Computed values

O-doped Σ7 (321)[-111] symmetric tilt grain boundary in fcc Rh, solute replacing Rh at 0.7 Å from the GB plane, coverage of 1 atom per 0.81 nm² by r²SCAN (remark: this method missed its lab check) → segregation energy from an interstitial site in bulk Rh (negative if bound) -0.89 eV
C segregant at the N-terminated Rh(111)/WC-type TaN(0001) coincidence interface, Γ = 1/1.00 atoms/nm², 16:13 interface supercell, twisted by 13.9°, TaN lattice strained 1.5% and 1.5% by RPBE (remark: not checked against measurements; an idealized interface, with no sites tried inside the TaN) → segregation energy from an interstitial site in bulk Rh (negative if bound) (most stable site) -0.37 eV
C at the coherent interface of Rh(111) with Ru(0001), most stable interstitial site, one solute atom per 0.75 nm², matched at 1:1 surface cells, rotated by 0°, Ru strained by -0.6% and -0.6% by r²SCAN (remark: not checked against measurements; an idealized interface, with no sites tried inside the Ru) → segregation energy from an interstitial site in bulk Rh (negative if bound) -0.08 eV
O at the coincidence interface of Rh(111) with N-terminated wurtzite AlN(000-1), most stable interstitial site, one solute atom per 0.75 nm², matched at 4:3 surface cells, rotated by 30°, AlN strained by -0.1% and -0.1% by r²SCAN (remark: not checked against measurements; an idealized interface, with no sites tried inside the AlN) → segregation energy from an interstitial site in bulk Rh (negative if bound) -0.59 eV
B segregant at the O-terminated Rh(111)/SiO2(0001) coincidence interface (SiO2 as α-quartz), energetically preferred interstitial site, solute coverage of one atom per 0.81 nm², surface unit cells matched 13:4, relative rotation 13.9°, -1.5% and -1.5% strain on SiO2 by r²SCAN (remark: not checked against measurements; an idealized interface, with no sites tried inside the SiO2) → segregation energy from an interstitial site in bulk Rh (negative if bound) -2.03 eV
H at the coincidence interface of Rh(111) with Ti(0001), one solute atom per 1.00 nm², matched at 16:13 surface cells, rotated by 13.9°, Ti strained by 1.6% and 1.6% by RPBE (remark: not checked against measurements; an idealized interface, with no sites tried inside the Ti) → segregation energy from an interstitial site in bulk Rh (negative if bound) (most stable site) -0.88 eV
Rh(111)/Si-terminated 3C-SiC(111) coincidence interface containing O, Γ = 1/0.75 atoms/nm², 4:3 interface supercell, twisted by 30°, SiC lattice strained 0.7% and 0.7% by r²SCAN (remark: not checked against measurements; an idealized interface, with no sites tried inside the SiC) → segregation energy from an interstitial site in bulk Rh (negative if bound) (most stable site) -1.93 eV
boron at the coincidence-lattice interface of rhodium (111) with the nitrogen-terminated (111) face of TiN, energetically preferred interstitial site, solute coverage of one atom per 1.00 nm², surface unit cells matched 16:13, relative rotation 13.9°, -0.4% and -0.4% strain on TiN by r²SCAN (remark: not checked against measurements; an idealized interface, with no sites tried inside the TiN) → segregation energy from an interstitial site in bulk Rh (negative if bound) -0.16 eV